First-principles data

r2SCAN gives chlorine incorporated in place of oxygen in an amorphous oxide of In, Ga and Zn in the atomic ratio 1:1:4 (site: O, original bond lengths: O–Zn 1.97 and 1.97 Å, O–In 2.08 and 2.48 Å) (remark: a learned potential made the glass; not checked against measurements; one site in one model; includes a lasting rearrangement of the glass) a Fermi level, counted upwards from the conduction band minimum, at which the ion takes two electrons and parts into a neutral O vacancy and a distant ion (charge +1) of 0.60 eV.
HISS gives Cl on O's site in amorphous Ga-Zn oxide (Ga:Zn = 5:1) (at an O site originally bonded to Ga at 1.87 Å, Ga at 1.93 Å, Ga at 1.95 Å) (remark: a learned potential made the glass; not checked against measurements; one site in one model; includes a lasting rearrangement of the glass) a Fermi level, counted upwards from the conduction band minimum, at which the ion takes two electrons and parts into a neutral O vacancy and a distant ion (charge +1) of -0.82 eV.
HSE06 (relaxed in HSE06) predicts that F-doped amorphous Ga-Zn-O (one F_O, Ga:Zn = 1:2) (at the oxygen site bound to gallium at 1.83 and 1.85 Å and to zinc at 1.99 Å before defect formation) (remark: a learned potential made the glass; not checked against measurements; one site in one model; includes a lasting rearrangement of the glass) has a Fermi level, counted upwards from the conduction band minimum, at which the ion takes two electrons and parts into a neutral O vacancy and a distant ion (charge +1) of 0.33 eV.
HSE06 predicts that fluorine incorporated in place of oxygen in an amorphous oxide of In, Ga and Zn in the atomic ratio 1:1:2 (site-averaged value) (remark: a learned potential made the glass; not checked against measurements) has a Fermi level, counted upwards from the conduction band minimum, at which the ion takes two electrons and parts into a neutral O vacancy and a distant ion (charge +1) of 0.30 eV.
HISS gives a single F-for-O substitution in an amorphous InGaZnO<sub>4</sub> model obtained by cooling at 3 K ps⁻¹ (O site with Zn–O bonds of 2.02 and 2.10 Å and In–O bonds of 2.07 and 2.12 Å before substitution) (remark: a learned potential made the glass; not checked against measurements; one site in one model; includes a lasting rearrangement of the glass) a Fermi level, counted upwards from the conduction band minimum, at which the ion takes two electrons and parts into a neutral O vacancy and a distant ion (charge +1) of 0.40 eV.
DD-PBE0 gives fluorine incorporated in place of oxygen in an amorphous oxide of In, Ga and Zn in the atomic ratio 4:2:3 (site: O, original bond lengths: O–Ga 1.89 and 1.92 Å, O–In 2.29 and 2.30 Å) (remark: a learned potential made the glass; not checked against measurements; one site in one model) a Fermi level, counted upwards from the conduction band minimum, at which the ion takes two electrons and parts into a neutral O vacancy and a distant ion (charge +1) of 0.59 eV.
HISS gives Cl on O's site in amorphous In-Zn oxide (In:Zn = 1:1) (at an O site originally bonded to Zn at 1.93 Å, In at 2.11 Å, In at 2.13 Å, In at 2.62 Å) (remark: a learned potential made the glass; not checked against measurements; one site in one model; includes a lasting rearrangement of the glass) a Fermi level, counted upwards from the conduction band minimum, at which the ion takes two electrons and parts into a neutral O vacancy and a distant ion (charge +1) of 0.98 eV.
HISS gives fluorine incorporated in place of oxygen in an amorphous oxide of In, Ga and Zn in the atomic ratio 1:3:6 (threefold O site in the pristine host, with Ga at 1.83 Å, Zn at 2.04 Å and In at 2.13 Å) (remark: a learned potential made the glass; not checked against measurements; one site in one model) a Fermi level, counted upwards from the conduction band minimum, at which the ion takes two electrons and parts into a neutral O vacancy and a distant ion (charge +1) of -0.17 eV.
HISS gives fluorine incorporated in place of oxygen in an amorphous oxide of In, Ga and Zn in the atomic ratio 1:2:1 (threefold O site in the pristine host, with Ga at 1.85 Å, Zn at 1.94 Å and In at 2.27 Å) (remark: a learned potential made the glass; not checked against measurements; one site in one model) a Fermi level, counted upwards from the conduction band minimum, at which the ion takes two electrons and parts into a neutral O vacancy and a distant ion (charge +1) of 0.16 eV.
DD-PBE0 predicts that Cl-doped amorphous In-Ga-O (one Cl_O, In:Ga = 1:5) (in place of an O atom that had three Ga nearest neighbors at 1.84, 1.84 and 1.92 Å) (remark: a learned potential made the glass; not checked against measurements; one site in one model; includes a lasting rearrangement of the glass) has a Fermi level, counted upwards from the conduction band minimum, at which the ion takes two electrons and parts into a neutral O vacancy and a distant ion (charge +1) of -0.14 eV.
r2SCAN gives fluorine incorporated in place of oxygen in an amorphous oxide of In, Ga and Zn in the atomic ratio 3:1:2 (parent site O, CN = 3: Ga (1.80 Å), In (2.07 Å), In (2.24 Å)) (remark: a learned potential made the glass; not checked against measurements; one site in one model) a Fermi level, counted upwards from the conduction band minimum, at which the ion takes two electrons and parts into a neutral O vacancy and a distant ion (charge +1) of 0.57 eV.
HISS predicts that F-doped amorphous In-Ga-O (one F_O, In:Ga = 1:1) (site: O, original bond lengths: O–Ga 1.82 and 2.01 Å, O–In 2.16 and 2.20 Å) (remark: a learned potential made the glass; not checked against measurements; one site in one model) has a Fermi level, counted upwards from the conduction band minimum, at which the ion takes two electrons and parts into a neutral O vacancy and a distant ion (charge +1) of 0.28 eV.